{"formula": "InGa₅Se₂S₄", "sg": "Cm, No. 8", "case": "2D slab, number of layers: 2", "xc": "rVV10", "remark": "doubtful", "electron affinity [eV]": 5.0}